1. monoclinic MnBaAs2O8 (space group C2/m), (100)-oriented surface, d_slab = 12.1 Å: PBEsol (remark: not the ground state) maximum atom-resolved spin moment 2.396 Bohr magnetons
2. hexagonal gadox, (11-20)-oriented surface, d_slab = 7.6 Å: GAM maximum atom-resolved spin moment 6.745 Bohr magnetons
3. hexagonal PbHgEu (space group P6_3mc): r2SCAN maximum atom-resolved spin moment 6.560 Bohr magnetons
4. triclinic GaV3O8 (space group P1), P atom occupying an O lattice site (site 6 of 8), sublattice concentration 1/24: r2SCAN (remark: doubtful: the cells may differ in a second way, such as a distortion that only some of them made, so their differences needn't come from the stated change) maximum atom-resolved spin moment 1.083 Bohr magnetons
5. K2PtBr4 (space group P4/mmm), Se substituting for Br, 1 in 16: r2SCANh (remark: doubtful: the result may have an error that comes from the set-up or the analysis) maximum atom-resolved spin moment 0.390 Bohr magnetons
6. trigonal Fe2NaK3O8 (space group P-3m1): r2SCAN+rVV10 maximum atom-resolved spin moment 1.339 Bohr magnetons
7. rhombohedral Al23NaN24 (space group R3): r2SCAN+rVV10 maximum atom-resolved spin moment 0.468 Bohr magnetons
8. rhombohedral IrSr3O6 (space group R-3): r2SCAN (remark: not the ground state; doubtful: two programs disagree under PBEsol) maximum atom-resolved spin moment 1.407 Bohr magnetons